{"formula": "(NH₄)₄P₄S₈·2H₂O", "sg": "Pbam", "xc": "r²SCAN+rVV10", "∂Eg/∂p [meV/GPa]": -36.5, "theoretical band gap volume deformation potential [eV]": 0.66, "theoretical derivative of the smallest direct gap with respect to ln V [eV]": 0.17, "hydrostatic bulk modulus [GPa]": 18.0}